DFT results

According to DFT (r2SCAN), Gd3Si6N11 (P4bm) has a computed minimum direct energy gap of 2.94 eV.

According to r²SCAN+rVV10, Ti2TeS6 (C2/m) has a B/G ratio of 1.72, a P-wave velocity VP of 4.28 km s⁻¹, a shear sound velocity of 2.45 km s⁻¹, a vm of 2.72 km s⁻¹, a Debye temp. of 291 K and a κph,min of 0.66 W m-1 K-1.

According to hybrid DFT (HSE06), CdIrCl6 (C2) has a computed minimum direct energy gap of 0.94 eV.

According to r²SCAN+U, K4MnMo4O15 (P-3) has a formation energy from the elements of -2.15 eV atom⁻¹.

At the DFT (r2SCAN) level, Rh2Ir9Pt (P4/mmm) shows an imaginary part of the interband dielectric function at 0.5 eV of 117, an imaginary part of the interband dielectric function at 0.75 eV of 71, an imaginary part of the interband dielectric function at 1 eV of 49, an imaginary part of the interband dielectric function at 1.25 eV of 42, an imaginary part of the interband dielectric function at 1.5 eV of 38 and an imaginary part of the interband dielectric function at 2 eV of 34.

At the DFT (r2SCAN) level, Ti4Pd5Cu (P4/mmm) shows an unscreened plasma frequency of 3.45 eV, a Fermi velocity vF (rms) of 3.52 ×10⁵ m/s, a product of electrical resistivity ρ and carrier mean free path λ of 15.2 ×10⁻¹⁶ Ω m², an ωp,min of 2.21 eV, an ωp,max of 3.92 eV and a figure of merit ρλ along the optimal transport axis of 11.7 ×10⁻¹⁶ Ω m².

At the DFT (r2SCAN) level, Cs2Pt (P63/mmc) shows an E_hull of 66 meV per atom, an E_coh per atom of 2.43 eV atom⁻¹, a density of 6.71 g cm⁻³ and a formation energy with SOC of -0.016 eV atom⁻¹.

According to DFT (r2SCAN), Zr5GaBi3 (P6_3/mcm) has a volume of 22.3 A^3/atom.

According to DFT (r2SCAN), V2RhGa (I4/mmm) (remark: metallic, and in good metals electrons carry most of the heat) has a B/G ratio of 2.13, a P-wave velocity VP of 6.22 km s⁻¹, a shear sound velocity of 3.34 km s⁻¹, a vm of 3.73 km s⁻¹, a Debye temp. of 467 K and a κph,min of 1.3 W m-1 K-1.

At the DFT (r2SCAN) level, Na2W2O7 (Cmc2_1) shows a C44 of 15.4 GPa, a C55 of 68.9 GPa and a C66 of 47.2 GPa.

According to r²SCAN+U, NiCr2O4 (Ima2) has an electron effective mass along the a axis of 5.6 m_0, an electron effective mass along c of 6.0 m_0 and a me*[010] of 45 m_0.

At the r²SCAN+rVV10 level, CeBr2F (R3m) shows a computed minimum direct energy gap of 0.91 eV.

According to DFT (r2SCAN), Y5As4P (I4/m) has an average Bader volume per Y atom of 15.5 Å³, an average Bader volume per As atom of 33.5 Å³ and an average Bader volume per P atom of 32.1 Å³.

At the DFT (r2SCAN) level, Y2Ni4RhGe3 (P-4m2) (remark: metallic, and in good metals electrons carry most of the heat) shows a B/G ratio of 3.71, a P-wave velocity VP of 5.00 km s⁻¹, a shear sound velocity of 2.23 km s⁻¹, a vm of 2.51 km s⁻¹, a Debye temp. of 299 K and a κph,min of 0.84 W m-1 K-1.

According to DFT (r2SCAN), LaHf2Sn (Cmcm) has a number of electrons in occupied 5d states per La atom of 2.1, a band center ε_5d − EF of occupied La states of -1.33 eV, a number of electrons in occupied 4f states per La atom of 0.1, a band center ε_4f − EF of occupied La states of -1.07 eV, a number of electrons in occupied 5d states per Hf atom of 2.9 and a band center ε_5d − EF of occupied Hf states of -1.45 eV.

According to DFT (r2SCAN), TiCu4Zn (Pmmm) has an imaginary part of the interband dielectric function at 3 eV of 13 and an imaginary part of the interband dielectric function at 5 eV of 7.3.

At the r²SCAN+U level, CaFeSiO5 (C2/c) (remark: elastically unstable) shows a C46 of 7.0 GPa.

According to DFT (r2SCAN), LaYGa2 (Amm2) has a mean net atomic charge of La from Bader analysis of 1.28 e, a mean net atomic charge of Y from Bader analysis of 1.55 e and a mean net atomic charge of Ga from Bader analysis of -1.42 e.

At the DFT (r2SCAN) level, In5Ga2Sn (P-1) shows a C11 of 55.6 GPa, a C12 of 33.7 GPa, a C13 of 44.1 GPa, a C22 of 60.8 GPa, a C23 of 36.7 GPa and a C33 of 53.3 GPa.

At the r²SCAN+rVV10 level, TlCeSe2 (R-3m) shows a B/G ratio of 1.90, a P-wave velocity VP of 3.24 km s⁻¹, a shear sound velocity of 1.80 km s⁻¹, a vm of 2.01 km s⁻¹, a Debye temp. of 190 K and a κph,min of 0.39 W m-1 K-1.

At the DFT (r2SCAN) level, Pt2MnAl (P4/mmm) shows a C11 of 324 GPa, a C12 of 76.3 GPa, a C13 of 155 GPa, a C33 of 274 GPa, a C44 of 102 GPa and a C66 of 69.5 GPa.

At the r²SCAN+rVV10 level, CsAgTiCl6 (P312) shows a volume of 32.1 A^3/atom.

At the DFT (r2SCAN) level, Mg2Ir2Ga3 (C2/m) shows a C46 of 7.8 GPa.

According to DFT (r2SCAN), ScHfZr2O (P4/mmm) has a ρ × λ (worst axis) of 12.2 ×10⁻¹⁶ Ω m².